Computed values

Formula	Space group	Case	Method	Remark	Result
PtNO$_{2}$F$_{6}$	Cmmm, #65	under an applied pressure of 4.5 GPa	rVV10	without LO-TO splitting	highest optical phonon frequency at Γ 2321 cm⁻¹
SrCaAu$_{2}$P$_{2}$	Imm2, #44	-	HSE	-	theoretical electronic band gap 0.0 eV
K3LiO2	Ibam	-	r²SCAN+D3(BJ)	-	total (electronic + ionic) dielectric constant 9
Cs$_{5}$F$_{4}$Cl	C2/m, #12	-	r²SCAN	-	theoretical direct band gap 5.803 eV
Ge$_{2}$SeS$_{2}$	Cc, #9	-	GGA-PBEsol	doubtful: a reported test of magnetic order or of stability may not show what is said of it	total (electronic + ionic) dielectric constant 10
ordered ZnS$_{0.25}$Se$_{0.75}$	P3m1, #156	-	Stillinger-Weber (force field)	-	lowest zone-centre optic mode frequency (negative when imaginary) 57.13 cm⁻¹
Cd$_{2}$Hg$_{2}$ZnSe$_{5}$	R3m, #160	-1.2% (10$\bar{1}$0) biaxial strain	PET-OMat-S (machine-learned potential)	-	volume 29 Å³ per atom
chalcopyrite AgAlSe2	I-42d	+2% uniaxial strain along [100]	GGA-PBEsol	-	lowest zone-centre optic mode frequency (negative when imaginary) 23.57 cm⁻¹